{"formula": "La2Ni5Ir5", "sg": "Pmmm", "xc": "r2SCAN", "calculated energy gap [eV]": 0.00}